## RuH2(PF3)3···NH3 precursor complex on the gas-phase oxidative-addition pathway to RuH3(NH2)(PF3)3, spin multiplicity 1
ωB97X-D3(BJ) results
r(N–H) of the scissile bond: 1.01 Å
Mayer bond order of the N–H bond broken in the reaction: 0.97
Ru–N distance (bond formed in the reaction): 2.19 Å
Mayer bond order (MBO) of the Ru–N bond created during the reaction: 0.48
Ru–H distance (bond formed in the reaction): 2.67 Å
Mayer bond order (MBO) of the Ru–H bond created during the reaction: 0.00

## transition state of the gas-phase oxidative addition IrCp + NH3 → IrH(NH2)Cp, singlet reaction channel
ωB97X-D3(BJ) results
r(N–H) for the bond being broken: 1.29 Å
bond order (Mayer) of the N–H bond undergoing cleavage: 0.47
forming Ir–N bond length: 2.01 Å
BO_Mayer(Ir–N) of the forming bond: 0.67
forming Ir–H bond length: 1.71 Å
BO_Mayer(Ir–H) of the forming bond: 0.56